Computed values

β-ZrF$_{4}$(100) decorated with a single ZrF$_{4}$ unit, reaction Zr(CF3COO)* + F* + CF3COOH(g) → Zr(CF3COO)2* + HF(g) at the added Zr atom (originally bonded to 6 F), 1.54 nm² slab cell | HSE06-D3(BJ)//r2SCAN+rVV10 (remark: not checked against measurements) | reaction energy of the ligand's uptake -0.38 eV
SnF$_{4}$(001) facet, reaction Sn(C2H5)3* + F* + C2H6(g) → Sn(C2H5)4* + HF(g) at a top Sn atom (originally bonded to 6 F), 1.65 nm² slab cell | rev-vdW-DF2//r2SCAN+rVV10 (remark: not checked against measurements; a ligand is more a radical than an anion; a state is an ion pair, not a neutral adsorbed molecule; a state may be metastable; its electronic state is in doubt) | reaction energy of the ligand's uptake 2.30 eV
CdF2(111), reaction Cd* + F* + SiI4(g) → CdI* + SiFI3(g) at a top Cd atom (originally bonded to 7 F), 1.50 nm² cell | ωB97M-V//r2SCAN+rVV10 (remark: not checked against measurements) | reaction energy of the ligand's uptake -1.77 eV
GaF$_{3}$(01$\bar{1}$2) surface at a six-coordinate site, reaction Ga(NMe2)* + F* + HNMe2(g) → Ga(NMe2)2* + HF(g) at a top Ga atom (originally bonded to 6 F), 2.01 nm² slab cell | HSE06-D3(BJ)//r2SCAN+rVV10 (remark: not checked against measurements; a state may be metastable) | reaction energy of the ligand's uptake 0.41 eV
β-phase ZrF$_{4}$($\bar{1}$11), reaction ZrH2* + F* + SiH4(g) → ZrH3* + SiH3F(g) at a top Zr atom (originally bonded to 6 F), 1.80 nm² slab cell | RPBE//r2SCAN+rVV10 (remark: not checked against measurements) | reaction energy of the ligand's uptake 0.76 eV
amorphous SiO$_{2}$ with 1.4 free OH per nm², reaction Si(acnac)* + Hacnac(g) → Si(acnac)2* + H* (on O) (acnac = 4-iminopent-2-en-2-olate) at a top Si atom (originally bonded to 4 O), 1.45 nm² slab cell | ωB97M-V//r2SCAN+rVV10 (remark: not checked against measurements; a state may be metastable; another Si also takes a fifth neighbour, which the equation doesn't show; one patch of a glass that a learned potential made; the site is in a strained three-membered ring; the surface is metastable, as it has a lower form) | reaction energy of the ligand's uptake -0.59 eV
fluorinated (0001)-oriented alpha-phase Al$_{2}$O$_{3}$, fluorine areal density 10.2×10¹⁴ cm⁻², reaction Al* + F* + Hacnac(g) → Al(acnac)* + HF(g) (acnac = 4-iminopent-2-en-2-olate) at a top Al atom (originally bonded to 3 F and 3 O), 1.37 nm² supercell with the surface rebuilt | RPBE//r2SCAN+rVV10 (remark: not checked against measurements; the surface has many rebuilt forms, and lower ones may exist) | reaction energy of the ligand's uptake -0.94 eV
fivefold-coordinated site on the α-AlF$_{3}$ (01$\bar{1}$2) surface, reaction Al(N2H4)* + N2H4(g) → Al(N2H4)2* at a top Al atom (originally bonded to 5 F), 1.92 nm² slab cell | r2SCAN+rVV10 (remark: not checked against measurements; a state may be metastable) | reaction energy of the ligand's uptake -0.95 eV
β-phase PbF$_{2}$(111), reaction Pb* + F* + H(Me2amd)(g) → Pb(Me2amd)* + HF(g) (Me2amd = N,N'-dimethylacetamidinate) at a top Pb atom (originally bonded to 7 F), 1.35 nm² slab cell | ωB97M-V//r2SCAN+rVV10 (remark: not checked against measurements; may include a rearrangement of the surface) | reaction energy of the ligand's uptake 0.74 eV
ScF3(100) at its fivefold site, reaction Sc(SCH3)2* + F* + CH3SH(g) → Sc(SCH3)3* + HF(g) at a top Sc atom (originally bonded to 5 F), 1.62 nm² cell | HSE06-D3(BJ)//r2SCAN+rVV10 (remark: not checked against measurements; a state may be metastable; includes a rearrangement of the surface) | reaction energy of the ligand's uptake 0.87 eV
F-covered bixbyite In$_{2}$O$_{3}$(111) with 3.4 F atoms per nm², reaction In* + F* + Htfac(g) → In(tfac)* + HF(g) (tfac = trifluoroacetylacetonate) at a top In atom (originally bonded to 3 O and 3 F), 1.78 nm² slab cell | RPBE//r2SCAN+rVV10 (remark: not checked against measurements; a state may be metastable) | reaction energy of the ligand's uptake 0.90 eV
fluorinated m-HfO$_{2}$($\bar{1}$11) with 18.3 F/nm², reaction Hf* + DME(g) → Hf(DME)* (DME = 1,2-dimethoxyethane) at a top Hf atom (originally bonded to 6 F; already out on the surface, 6.3 Å from its lattice site), 1.31 nm² supercell with the surface rebuilt | r2SCAN+rVV10 (remark: not checked against measurements; includes a rearrangement of the surface; the surface has many rebuilt forms, and lower ones may exist; the surface is metastable, as it has a lower form) | reaction energy of the ligand's uptake -2.61 eV